We ran HSEsol on MgCd2Zn3O6 in P31m (remark: doubtful: it includes the strain energy of another functional's geometry) and found that its energy relative to the composition-weighted average of CdZnO2 and MgZnO2 in their P3m1 forms is -10.17 meV atom⁻¹.